Computed values

## wet-etch step in which water, helped by NH3, breaks the Si-Si bond of SiF2-Si on an edge of a ten-atom silicon cluster terminated by H (cluster model of the (100) Si face), associative pathway, 3 additional explicit waters, etchant concentration 1 mol/L
ωB97M-V/SMD//B3LYP-D4 results
remark: this method missed its lab check; the change with temperature is unreliable
activation free energy at 80 °C (largest rise from the reactants or any earlier minimum): 40.6 kJ/mol
log10 of the reaction rate per bond in 1/s from the Eyring equation at 80 °C with 1 M etchant: 6.9

## aqueous-phase H2O2/NH3 oxidation of the Si–Si bond in a SiF3-SiH3 cluster representing silicon, stepwise oxidation by 1 molar preassociated etchant with 3 added explicit waters
ωB97M-V/SMD//B3LYP-D4 results
remark: this method missed its lab check; the change with temperature is unreliable; a deeper minimum may come first, from which it would be higher
activation free energy at 80 °C (largest rise from the reactants or any earlier minimum): 43.3 kJ/mol
log₁₀(k_TST/s⁻¹) per bond (80 °C, [preassociated etchant] = 1 M): 6.5

## aqueous-phase oxidation of SiH-Si at its Si-Si bond (corner site, H-passivated Si10 cluster, (111) model) by H2O2 with NH3, stepwise oxidation by 1 molar preassociated etchant with 3 added explicit waters
ωB97M-V/SMD//B3LYP-D4 results
remark: this method missed its lab check; the change with temperature is unreliable
activation free energy at 80 °C (largest rise from the reactants or any earlier minimum): 85.4 kJ/mol
log₁₀(k_TST/s⁻¹) per bond (80 °C, [preassociated etchant] = 1 M): 0.2

## the aqueous cleavage of the Si-N bond of Si(NH2)2(OH)-NHSiH3 (a cluster model of silicon nitride) by F⁻, 4 further explicit waters, etchant at 1 mol/L, associative path
ωB97M-V/SMD//B3LYP-D4 results
remark: this method missed its lab check; the change with temperature is unreliable; ωB97M-V's Si-N barriers are far below those from measured etch rates
activation free energy at 80 °C (largest rise from the reactants or any earlier minimum): 77.1 kJ/mol
log10 of the reaction rate per bond in 1/s from the Eyring equation at 80 °C with 1 M etchant: 1.5

## hydrolysis of the Si-H bond of SiH(GeH3)2-H (a cluster model of SiGe) by water assisted by H3PO4 in aqueous solution, direct mechanism with no adduct intermediate, 3 additional explicit waters, etchant concentration 1 mol/L
ωB97M-V/SMD//B3LYP-D4 results
remark: this method missed its lab check; the change with temperature is unreliable
activation free energy at 80 °C (largest rise from the reactants or any earlier minimum): 150.2 kJ/mol
log10 of the reaction rate per bond in 1/s from the Eyring equation at 80 °C with 1 M etchant: -9.4
activation free energy at 160 °C (largest rise from the reactants or any earlier minimum): 166.1 kJ/mol
log10 of the reaction rate per bond in 1/s from the Eyring equation at 160 °C with 1 M etchant: -7.1

## F⁻-induced Si–H bond scission in the SiGeSn model cluster Si(SiH3)(SnH3)(OH)–H in water, associative pathway, 3 additional explicit waters, etchant concentration 1 mol/L
ωB97M-V/SMD//B3LYP-D4 results
remark: this method missed its lab check; the change with temperature is unreliable
activation free energy at 80 °C (largest rise from the reactants or any earlier minimum): 99.7 kJ/mol
log10 of the reaction rate per bond in 1/s from the Eyring equation at 80 °C with 1 M etchant: -1.9

## water-induced Ge–Ge bond scission in the Ge(GeH3)(OH)F-GeH3 cluster model of germanium in aqueous solution, neat H₂O, associative path, 3 added explicit H₂O
ωB97M-V/SMD//B3LYP-D4 results
remark: this method missed its lab check; the change with temperature is unreliable; ωB97M-V's barriers for Ge and SiGe are far above those from measured etch rates
activation free energy at 80 °C (largest rise from the reactants or any earlier minimum): 147.8 kJ/mol
log10 of the Eyring rate constant per bond (s⁻¹) in pure water at 80 °C: -9.0
activation free energy at 160 °C (largest rise from the reactants or any earlier minimum): 162.2 kJ/mol
log10 of the Eyring rate constant per bond (s⁻¹) in pure water at 160 °C: -6.6